Calculated properties

Within GGA-PBE, cinnabar-type cadmium telluride [P3121, No. 152] (biaxially strained by +0.75% in the (0001) plane) is found to have an energy relative to the unstrained cell of 0.464 meV/atom and a mean in-plane stress, positive in tension of 0.307 GPa.
Within Stillinger-Weber (force field), an atomically thin sheet of WMoSe4 (+1.5% in-plane uniaxial strain perpendicular to the shortest lattice vector) is found to have an energy relative to the unstrained cell of 2.475 meV/atom and a uniaxial stress, positive in tension of 1.678 N/m.
An atomically thin sheet of W2Se3S (ε_biax = -2% in plane) was studied in GFN1-xTB (tight binding), where its energy relative to the unstrained cell equals 10.19 meV/atom and its mean in-plane stress, positive in tension equals -2.762 N/m.
An atomically thin sheet of NbCoTe2 (ε_biax = -1% in plane) was studied in GGA-PBEsol, where its energy relative to the unstrained cell equals 2.187 meV/atom and its mean in-plane stress, positive in tension equals -1.176 N/m.
Within optB88-vdW, Ba2ZrTiO6 [Fm-3m, No. 225] (-0.5% [001] uniaxial strain) (remark: doubtful: it includes the strain energy of another functional's geometry) is found to have an energy relative to the unstrained cell of 1.906 meV/atom.
β-tin-type indium antimonide (+1% (001) biaxial strain, out-of-plane dimension fixed) was studied in PET-OMAD-S (machine-learned potential), where its energy relative to the unstrained cell equals 1.963 meV/atom and its mean in-plane stress, positive in tension equals 1.137 GPa.
Pb2GeS3 [P-3m1, No. 164] (biaxially strained by +2.4% in the (0001) plane) was studied in GGA-PBEsol, where its energy relative to the unstrained cell equals 7.121 meV/atom and its mean in-plane stress, positive in tension equals 2.027 GPa.
Within SevenNet-l3i5 (machine-learned potential), MnFe3 [P4/mmm, No. 123] (biaxially strained by -1% in the (110) plane) (remark: doubtful: it relaxed to a cell whose proportions differ from the given one's by over 8%) is found to have an energy relative to the unstrained cell of 0.577 meV/atom and a mean in-plane stress, positive in tension of -0.828 GPa.
TiV4Mo [F-43m, No. 216] (+1.6% [001] uniaxial strain) was studied in CHGNet 0.3.0 (machine-learned potential), where its energy relative to the unstrained cell equals 0.904 meV/atom and its uniaxial stress, positive in tension equals 1.217 GPa.
PbGeCSi [P3m1, No. 156] (-3.6% (0001) biaxial strain, out-of-plane dimension fixed) was studied in PW91 (remark: doubtful: it includes the strain energy of another functional's geometry), where its energy relative to the unstrained cell equals 67.81 meV/atom.
Sc2InN3 [C2/m] (+0.8% biaxial strain in the (001) plane) was studied in PET-OMAD-S (machine-learned potential), where its energy relative to the unstrained cell equals 1.734 meV/atom and its mean in-plane stress, positive in tension equals 2.953 GPa.
Within MS2, α-magnesium antimonide (+1% (11-20) biaxial strain, out-of-plane dimension fixed) is found to have an energy relative to the unstrained cell of 1.626 meV/atom and a mean in-plane stress, positive in tension of 1.000 GPa.